{"compound": "Sn₃STe₂", "space_group": "P-3m1", "system": "P-3m1 order with 33% unlike pairs", "method": "HSE06 hybrid DFT", "remark": "doubtful: the step to a band edge, which was taken from another method's bands, may not hold here", "calculated band-gap energy [eV]": 0.2}
{"compound": "GeSi₂O₆", "space_group": "C222", "system": "+2.4% biaxial strain in the (001) plane", "method": "DFT (PBEsol)", "calculated band-gap energy [eV]": 4.5}
{"compound": "zinc-blende InSb", "space_group": "F-43m", "system": "-1.5% biaxial strain in the (001) plane", "lab value": "unstrained InSb (sphalerite, F-43m): band gap 0.17 eV (300 K, direct)", "method": "HSE06 hybrid DFT", "remark": "doubtful: the result may owe much to the strain of another method's geometry", "calculated band-gap energy [eV]": 0.2}
{"compound": "Pb₄Se₃Te", "space_group": "C2/m", "method": "PBEsol0", "calculated band-gap energy [eV]": 1.3}
{"compound": "NiCoRuSi₆", "space_group": "P3m1", "system": "-1.5% biaxial strain in the (0001) plane", "method": "DFT (PBEsol)", "calculated band-gap energy [eV]": 0.0}
{"compound": "Hf₂CaBaO₆", "space_group": "Fm-3m", "system": "on the lattice of BaCaTi2O6", "method": "DFT (PBE)", "calculated band-gap energy [eV]": 3.8}
{"compound": "cotunnite-type CaF₂", "system": "-3% uniaxial strain along [010]", "lab value": "unstrained CaF2 (Fm-3m): band gap 12.0 eV (approximate value)", "method": "r2SCAN+D3(BJ)", "calculated band-gap energy [eV]": 8.6}
{"compound": "Cd3S2Se", "space_group": "I-4m2", "method": "HSEsol", "calculated band-gap energy [eV]": 1.8}
{"compound": "Nb₂O₅", "space_group": "Pbam", "lab value": "Nb2O5 (phase not stated): band gap 3.4 eV (n-type)", "method": "DFT (PBEsol)", "calculated band-gap energy [eV]": 2.5}
{"compound": "Pt₃Cs₂S₂Se₂", "space_group": "Fmm2", "method": "HSE06@PBE", "calculated band-gap energy [eV]": 2.4}
{"compound": "TaMo₃S₆Se₂", "space_group": "P3m1", "system": "-3% biaxial strain in the (0001) plane", "method": "PBE+D3(BJ)", "calculated band-gap energy [eV]": 0.0}
{"compound": "TaInC₂", "space_group": "P6₃mc", "method": "GW (G₀W₀@PBE)", "calculated band-gap energy [eV]": 1.0}